formula	symmetry	case	functional	net spin within the atom's Voronoi cell [electrons]
diamond cubic silicon	Fd-3m, No. 227	iron–zinc defect pair (Fe_i–Zn_Si), charge 0, spin 2, about Cs symmetry, nucleus: Si with 4 Si at 2.36 to 2.41 Å and 1 Fe at 2.75 Å, 2.75 Å from the atom with the most spin	r²SCAN on HSE06 geometries	0.030